Calculated properties

* Y3VO6 in R-3: r2SCAN+U volume 13.6 Å³ per atom
* ordered Mg0.5Zn0.5CN2 in I-42d: r2SCAN+rVV10 volume 13.2 Å³ per atom
* TiWN3 in Imm2: r2SCAN volume 10.9 Å³ per atom
* BaFe2N2 in Ibam: r2SCAN volume 17.9 Å³ per atom
* AgIr3O8 in C2/m: r2SCAN volume 11.0 Å³ per atom
* CdTeSe in P2_13: r2SCAN volume 28.0 Å³ per atom
* K3NaO in Pm-3m: r2SCAN volume 34.2 Å³ per atom
* MnZr2Cl6 in P-3m1: r2SCAN+U+rVV10 volume 21.7 Å³ per atom